First-principles data

NiAl in Pm-3m, jump of one host Ni atom into a neighboring Ni vacancy, 2.86 Å jump with fractional vector 1, 0, 0 | PBEsol + a wind-force scattering model (remark: the same calculation in r2SCAN missed its lab check; its sign is often wrong in transition metals) | wind effective valence times resistivity, K, with the current parallel to the atomic jump (negative sign for a wind force along the electron flow) -147 micro-ohm cm
bare anatase TiO$_{2}$(001), etch step *TiF + HF(g) → *TiF-F + H (on 1 OH) (HF splitting its H-F bond; once the site has reacted with 1 HF), lateral cell area of 1.28 nm² | r2SCAN+rVV10 (remark: not checked against measurements; other bonds change too) | energy of reaction ΔE$_{r}$ for the same dissociation to the most energetically favorable product found (referenced to separated reactants, bonding not necessarily as written) -1.07 eV
pristine Rh(111), ordered monolayer of the thiol C18H38S (R-SH → RS* + ½ H2, R = octadecyl) | optB88-vdW on rev-vdW-DF2 geometries (remark: this kind of calculation missed its lab check) | packing density with the lowest energy per molecule among 4.02, 4.6 and 5.36 4.02 molecules/nm²
single C atom adsorbed on Pd(111) | transition-state theory on PBEsol (remark: the same calculation in r2SCAN+rVV10 missed its lab check on barriers) | hop frequency per pathway in the easiest direction at 25 °C 160 s⁻¹ | hop frequency per pathway in the easiest direction at 100 °C 25000 s⁻¹ | hop frequency per pathway in the easiest direction at 250 °C 8e+06 s⁻¹ | hop frequency per pathway in the easiest direction at 400 °C 2e+08 s⁻¹
substitutional F on the O site in amorphous In-Ga-O (In:Ga = 1:5), on a threefold-coordinated O site with Ga (1.82, 1.85 Å) and In (2.13 Å) neighbors in the pristine host | HSE06 (relaxed in HSE06) (remark: a learned potential made the glass; not checked against measurements; one site in one model) | reaction energy for filling the oxygen vacancy with ½F$_{2}$ (charge state 0 → +1, Fermi level at the CBM, negative if favorable) -3.89 eV | reaction energy for filling the oxygen vacancy with ½F$_{2}$ (charge state +2 → +1, Fermi level at the CBM, negative if favorable) -5.83 eV
the reaction SiF(CH3)3* → SiF(CH3)2* + CH3* on Ru(0001) | rev-vdW-DF2 (remark: not checked against measurements) | surface reaction energy ΔE, each adsorbate in its own cell -0.85 eV
the Al vacancy on Al/Sc-terminated C15 Al2Sc(110), ideal cut, lowest-energy termination | r2SCAN + transition-state theory with r2SCAN vibrations (remark: this method missed its lab check on pure metals' adatoms; its lowest form is Al vacancy plus Al on Sc's site plus Sc on Al's site; uses lower magnetic states in which it wasn't relaxed; this ideal face wouldn't be stable in equilibrium) | log10 of the defect diffusivity along [$\bar{1}$10] in cm²/s at 300 °C -10.4 | log10 [δ_sD_s (cm³/s)] along [$\bar{1}$10], 100 °C, stoichiometric compound -33.2 | log10 [δ_sD_s (cm³/s)] along [$\bar{1}$10], 300 °C, stoichiometric compound -24.9 | log10 [δ_sD_s (cm³/s)] along [$\bar{1}$10], 400 °C, stoichiometric compound -22.6
reaction Ir(EtCp)(chd)* → Ir(cyclo[C(CHCH3)CHCHCHCH])(chd)* + H* on Ir(111) precovered with 7.4 O per nm², 1.61 nm² cell, chd: 1,3-cyclohexadiene | harmonic transition-state theory on r2SCAN+rVV10//rev-vdW-DF2 (remark: the same calculation in rev-vdW-DF2 missed its lab check on clean surfaces' barriers; the barrier may be too high, as the path starts above the reactants' lowest state; any barrier to entering the layer is left out; may be too fast, as any rise to the separated fragments isn't counted) | log10(s$_{r}$) at 300 °C, with s$_{r}$ the reactive sticking coefficient without blocking by the layer -0.3
H loss from Si$_{3}$H$_{8}$* to give SiH$_{3}$SiHSiH$_{3}$* and H* on the Si-terminated (112) facet of tetragonal-phase MoSi$_{2}$ already carrying 12.1 O adatoms per nm², simulation cell of 1.24 nm² in the surface plane | r2SCAN+rVV10//rev-vdW-DF2 (remark: the same calculation in rev-vdW-DF2 missed its lab check on clean surfaces' barriers; the layer has a lower arrangement that the search missed; the surface itself rearranges; may include a further rebuilding of the surface) | energy of the activated complex relative to the reactant in the gas phase 0.41 eV
a-HfO$_{2}$ (OH coverage 6.7 nm⁻²) after Ru(dmbd)(CO)$_{3}$(g) → Ru(dmbd)(CO)$_{2}$(ads) + CO(g), reaction Ru(dmbd)(CO)2* + H2 → Ru(dmbd)(CO)(H2)* + CO, surface cell area 1.19 nm², p = 10 Pa | transition-state theory on rev-vdW-DF2//r2SCAN+rVV10 (remark: not checked against measurements; a higher saddle may lie on the way; one patch of a glass that a learned potential made; the ligand could probably leave far faster unaided; the precursor's own reaction is doubtful; the saddle covers only part of the step; with estimated vibrations) | log10 of the site-normalised net rate (s⁻¹) at 150 °C, parallel reactions not considered -11.8 | log10 of the site-normalised net rate (s⁻¹) at 250 °C, parallel reactions not considered -8.5 | log10 of the site-normalised net rate (s⁻¹) at 350 °C, parallel reactions not considered -6.2 | log10 of the site-normalised net rate (s⁻¹) at 450 °C, parallel reactions not considered -4.6
wurtzite AlN in which Si replaces 2.08% of the cations and C replaces 2.08% of the anions, fully relaxed, single Al$_{47}$SiCN$_{47}$ SQS | r2SCAN+rVV10 | effective coordination number (ECN) of C 3.8 | average bond length of C 1.881 angstrom
gas-phase dissociation Zn(allyl)Me⁻ → Zn(allyl)⁻ + CH3 | ωB97M-V//ωB97X-D3(BJ) (remark: not checked against measurements; the ion is at best metastable) | fragmentation energy at 0 K 1.59 eV
monoclinic HfO$_{2}$ (P21/c) in which lanthanum takes 6.25% of the metal sites by successively filling neighboring metal planes normal to the polar phase's c axis and is compensated by vacancies at 1.56% of the oxygen positions, fully relaxed Hf$_{30}$La$_{2}$O$_{63}$ supercell | r2SCAN meta-GGA (remark: not checked against measurements) | short lattice constant of the pseudocubic cell 5.158 angstrom | second-longest pseudocubic lattice parameter 5.215 angstrom | max(a$_{pc}$, b$_{pc}$, c$_{pc}$) 5.320 angstrom
reaction Mo((CH3)3CN)(NH2)* → Mo((CH3)3CN)(NH)* + H* on Mo/N-terminated β-Mo2N(001) | rev-vdW-DF2 (remark: this method missed its lab check; the program warned about an electronic state) | E$_{a}$ from the adsorbed reactant 1.14 eV
BCl$_{3}$ on the fluorinated β-Ga$_{2}$O$_{3}$(010) surface carrying 2.9 terminal and 8.7 bridging F atoms per nm², molecularly adsorbed at 0.73 per nm² | r2SCAN+rVV10 (remark: the surface is metastable, as it has a lower form) | E$_{def}$(surface) 1.32 eV | E(adsorbate in adsorbed geometry) − E(relaxed free adsorbate) 1.51 eV | interaction energy between the distorted adsorbate and distorted surface -4.39 eV | ΔE$_{c}$,nl on adsorption (nonlocal dispersion term) -0.37 eV | change in zero-point energy upon adsorption 0.04 eV | highest harmonic vibrational frequency of the adsorbate 974 cm-1
single gas-phase pair of neutral Ne and Bi atoms, zero of energy at infinitely separated atoms, lowest electronic state obtained | scalar-relativistic CCSD(T) (remark: not checked against measurements; lacks spin-orbit coupling, which matters here) | interaction energy ΔE$_{int}$ at 0.9 Å 174.4 eV | interaction energy ΔE$_{int}$ at 1 Å 112.3 eV | interaction energy ΔE$_{int}$ at 1.1 Å 71.82 eV | interaction energy ΔE$_{int}$ at 1.2 Å 46.20 eV | interaction energy ΔE$_{int}$ at 1.3 Å 30.09 eV | interaction energy ΔE$_{int}$ at 1.4 Å 19.92 eV
gas-phase reaction TiF(OMe)3 → Ti(OMe)3 + F | CCSD(T)//PBE0-D3(BJ) | bond dissociation enthalpy (BDE) at 298 K 564.6 kJ mol⁻¹
(Mg + Ta)-doped rutile TiO$_{2}$ (12-f.u. cell, Ti sites substituted with 4 Mg and 8 Ta), lowest-energy config. found, stress = 0, SG P42/mnm, ideal rutile axes a ≤ b | DFT-LDA (remark: the same calculation in PBEsol on the r2SCAN+rVV10 structure missed its lab check) | ε$_{∞}$ along a 5.00 | ε$_{∞}$ (E ∥ b) 5.00 | high-frequency relative permittivity parallel to the c axis 5.49
In2O3 (Ia-3) with Zr on 6.25% of the In sites (1.9×10²¹ cm⁻³), periodic array of neutral dopants, site beside 6 O, at the undoped r2SCAN lattice, site symmetry 2, no spin-orbit coupling | HSE06 on r2SCAN geometries (remark: not checked against measurements) | calculated host bandgap before doping 2.587 eV
wurtzite AlN co-doped with Ca (16.7% of cation sites) and Si (16.7% of cation sites), (0001) film, ε$_{xx}$ = ε$_{yy}$ = -3%, single SQS cell (Al$_{32}$Ca$_{8}$Si$_{8}$N$_{48}$), single ferroelectric domain | DFT (PBEsol) (remark: the same calculation in r2SCAN+rVV10 missed its lab check; functionals disagree widely) | d33,f (clamped film, out-of-plane) 1.92 pm/V
(101) face of alpha-cristobalite SiO$_{2}$ carrying 4.9 hydroxyls per square nanometre as single silanols, Mo atom (in C10H24MoN3; bonded to 3 N, and to O of the surface) of the adsorbed product of the step O-H* + Mo(NtBu)2(NMe2)2 → O-Mo(NtBu)2(NMe2)* + HNMe2, θ = 0.61 nm⁻² | r2SCAN on r2SCAN+rVV10 geometries (remark: the product may have lower forms) | ground-state Bader charge of Mo 2.30 e | QTAIM charge of Mo in the presence of the core hole, including the hole's charge 1.97 e | adsorbate Bader electron gain in the core-hole state (overstates charge transfer) 0.21
model of the native oxide film on cobalt, wurtzite CoO(0001) with bridging OH at a surface density of 5.7 nm⁻², (dimethylamino)trimethylsilane adsorbed, lateral cell area: 1.40 nm² | r2SCAN+rVV10 | shortest distance from the molecule's N to the surface's H 1.92 angstrom | net molecular charge in the adsorbed state (Bader partitioning) 0.02 e
the gas-phase dissociation GaH3(OMe2)⁻ (in loosely held pieces) → GaH2(OMe2) + H⁻ | ωB97M-V//ωB97X-D3(BJ) (remark: not checked against measurements; the ion is at best metastable; a dipole-bound anion wouldn't show in this basis) | fragmentation energy at 0 K 2.59 eV
gaseous MoFCl4, name: tetrachlorofluoromolybdenum | ωB97M-V//ωB97X-D3(BJ) (remark: not checked against measurements; unsure, as CCSD(T) disagrees) | vertical ionization energy 9.82 eV
dipalladium silicide in No. 189, palladium-on-silicon antisite, site with mult. 2 and site symm. -6.., lowest in energy of those found | r2SCAN meta-GGA (remark: the crystal distorts easily, so it may depend on the cell) | defect relaxation volume (108-site supercell) 11.2 Å³ | Bader charge on the Pd antisite -0.31 e
CH3C(C)NC adsorbed on Co/Si-terminated CoSi(100) | RPBE//rev-vdW-DF2 (remark: the same calculation in rev-vdW-DF2 missed its lab check) | formation energy w.r.t. CH$_{4}$(g) + NH$_{3}$(g) + H$_{2}$(g) 7.04 eV
single hydrogen atom at an oxygen vacancy site in amorphous In-Ga-Zn oxide, cation ratio In:Ga:Zn = 2:3:1, Fermi level at E$_{c}$, μ referenced to ½E[O$_{2}$] and ½E[H$_{2}$] | HSE06 hybrid DFT (remark: a learned potential made the glass; not checked against measurements; some of its traps are shallow in r2SCAN, and may ionise in a larger cell) | site-to-site standard deviation of the formation energy in charge state -1 0.58 eV
gas-phase SO$_{2}$I$_{2}$ fragmenting into SOI$_{2}$ and atomic oxygen | PBE0-D3(BJ)//ωB97X-D3(BJ) (remark: not checked against measurements) | BDE at 0 K 3.96 eV
tetragonal dimolybdenum boride | r2SCAN+rVV10//rev-vdW-DF2 (remark: not checked against measurements) | temperature-dependent free energy of formation evaluated at 200 °C in the harmonic approximation -0.354 eV atom⁻¹ | temperature-dependent free energy of formation evaluated at 300 °C in the harmonic approximation -0.357 eV atom⁻¹ | temperature-dependent free energy of formation evaluated at 400 °C in the harmonic approximation -0.359 eV atom⁻¹
the reactant complex of the gas-phase ligand exchange Cu(dmap)2 + SiH2Cl2 → Cu(dmap)Cl + SiH2ClOCH(CH2N(CH3)2)(CH3), doublet; dmap: 1-dimethylamino-2-propoxide | PBE0-D3(BJ)//ωB97X-D3(BJ) (remark: not checked against measurements) | enthalpy relative to the separated reactants at 298 K -67.1 kJ mol⁻¹
aqueous cleavage of the Si-C bond of Si(OH)3-CH=CH2 (a cluster model of a low-k film, as made or after a plasma) by HF, 3 extra explicit H2O, [etchant] = 1 M, associative pathway | r2SCAN-D4/SMD//B3LYP-D4 (remark: this method missed its lab check) | Gibbs energy of activation at 25 °C taken as the largest increase from the reactants or any preceding minimum 111.8 kJ mol⁻¹ | common logarithm of the transition-state theory (TST) rate per bond per second in 1 molar etchant at 25 °C -6.8
aqueous V-O scission with HCl as the etching species (VO(OH)$_{2}$-OVO(OH)$_{2}$ cluster for V$_{2}$O$_{5}$), 3 extra explicit H2O, [etchant] = 1 M (pre-associated), not the lowest path found, metal first coordinates the incoming group | PBE0-D3(BJ)/SMD//B3LYP-D4 (remark: this method missed its lab check; the metal has fewer neighbors than in many solids, so may react far more easily than its film; the metal may hold too few waters; ωB97M-V's barriers on metals are below measured ones; forms with a further bridge, which can be much lower, were left out) | Gibbs energy of activation at 25 °C taken as the largest increase from the reactants or any preceding minimum 67.4 kJ mol⁻¹